DFT results

At the hybrid DFT (HSE06) level, Bi1 S2 Ti1 in P-6m2 (+3.6% shear deformation between [11-20] and [0001]) (remark: without LO-TO splitting) shows a highest zone-center phonon frequency of 408 cm⁻¹.
According to r²SCAN+D3(BJ), S1 Se3 Sn1 Ti1 in P3m1 has a volume of 23 Å³ per atom.